gallium phosphide (20-1) surface (Cm) by r2SCAN (remark: may be polar) → surface energy 0.97 J/m² [experiment: GaP (F-43m): surface energy = 0.94 J/m² ((110) face, fracture energy, fracture experiments)]
Ta2W3GeSi9 (I4mm), (110) surface by r2SCAN+rVV10 → surface energy 2.59 J/m²
Au4Cs (112) surface (Fmmm) by r2SCAN+rVV10 → surface energy 0.60 J/m²
AlB4Mg2O (0001) surface (R-3m) by r2SCAN (remark: perhaps lowered by a distortion) → surface energy 2.01 J/m²
AlB6LiY (012) surface (Pmma) by r2SCAN → surface energy 1.78 J/m²
B8ReTaY2 (140) surface (Pmc2_1) by r2SCAN → surface energy 2.49 J/m²
Cs2F6IrNa (110) surface (Fm-3m) by r2SCAN → surface energy 0.45 J/m²
VO2F (Cc), (100) surface by r2SCAN (remark: may be polar) → surface energy 0.42 J/m²
As2O2S (010) surface (P1) by r2SCAN+rVV10 → surface energy 0.10 J/m²
Al2N4SiZn (102) surface (P2_1) by r2SCAN → surface energy 2.12 J/m²
B2Cu2S3Se (30-1) surface (C2) by r2SCAN → surface energy 0.41 J/m²
AlSc2Zn (211) surface (Fm-3m) by r2SCAN+rVV10 → surface energy 1.71 J/m²